{"compound": "isolated Tc⁰–Au⁰ atom pair", "system": "lowest-energy state found, with respect to the isolated atoms", "method": "scalar-relativistic CCSD(T)", "remark": "not checked against measurements", "interaction energy (0.4 Å apart) [eV]": 7737.8, "interaction energy (1 Å apart) [eV]": 261.4, "interaction energy (1.1 Å apart) [eV]": 162.9, "interaction energy (1.2 Å apart) [eV]": 103.1, "interaction energy (1.3 Å apart) [eV]": 65.96, "interaction energy (1.4 Å apart) [eV]": 42.67}
{"compound": "Si(100)-(2×1):H with H–Si–Si–H dimers", "system": "Cl atom (bonded to Nb; Cl-Nb 2.26 Å) of intact adsorbed NbCl5, coverage 0.85 × 10¹⁴ cm⁻²", "method": "HSE06 ΔSCF on r²SCAN+rVV10 geometries", "remark": "its lab check passed, but had no case like this; less sure, as electrons probably drifted into a level that the hole pulls down", "core-level Cl 2p3/2 binding energy (from the vacuum level of the adsorbate-free surface, calibrated to one measured line) [eV]": 204.46}
{"compound": "bare anatase TiO2(101)", "system": "ordered monolayer of the thiol C11H22S (R-SH → RS* + H*, R = undec-10-enyl, H* on a surface anion)", "method": "r²SCAN+rVV10 on rev-vdW-DF2 geometries", "remark": "this kind of calculation missed its lab check; at one density or more, protons moved, so the layer isn't quite the equation's product", "packing density with the lowest energy per molecule (out of 2.58, 3.45 and 5.17) [molecules/nm²]": 2.58}
{"compound": "interstitial H in amorphous Ga2O3", "system": "charge +1, as a hydroxyl whose O is bonded to Ga at 1.86 Å, Ga at 1.96 Å, with the next O 1.69 Å from H", "method": "r²SCAN", "remark": "a learned potential made the glass; this method's wavenumbers just missed their lab check", "harmonic O-H stretch wavenumber [cm-1]": 3116, "O-H bond length [Å]": 0.994, "Bader charge of H [e]": 0.63}
{"compound": "orthorhombic TiSi (titanium monosilicide)", "space_group": "#62", "system": "randomly located titanium vacancy defects (V_Ti), 12% of Ti sites, equivalent to 6.2 per 100 total lattice sites", "method": "PBEsol", "density of states at the Fermi level [states/(eV atom)]": 0.54}
{"compound": "HF-aided reaction of liquid water with SiH₂(SiH₃)-F (a cluster model of silicon after a halogen etch) that breaks the Si-F bond", "system": "associative attack at 1 molar etchant, with 3 more water molecules included explicitly", "method": "r²SCAN-D4/SMD//B3LYP-D4", "remark": "this method missed its lab check; no saddle was found, so a constrained structure stands in for it", "Gibbs energy of the first transition state relative to the separated reactants (Si-O forms, 25 °C) [kJ/mol]": 38.9}
{"compound": "SiMe3(NMe2) adsorbed on fluorinated monoclinic HfO2(-111), with 18.3 F per nm²", "system": "adsorbed as the whole molecule, 0.76 per square nanometre", "method": "r²SCAN+rVV10", "remark": "not checked against measurements; the surface is metastable, as it has a lower form; a bond of the surface opens", "adsorption energy (negative if bound) [eV]": -1.09}
{"compound": "an O vacancy near the interface of amorphous HfO2 on amorphous InGaZn4O7", "system": "2.7 Å into the amorphous InGaZn4O7 from interface 1", "method": "HSE06", "remark": "one site in one model; one charge is only metastable; includes a wider rearrangement of the stack; a lower structure may be missing; this method missed its lab check", "transition level above valence band of amorphous InGaZn4O7 (+2/+1) [eV]": 3.60}